Calculated properties

1. rhombohedral NaLiTa2O6 in R3: HSE06 calculated band gap 4.75 eV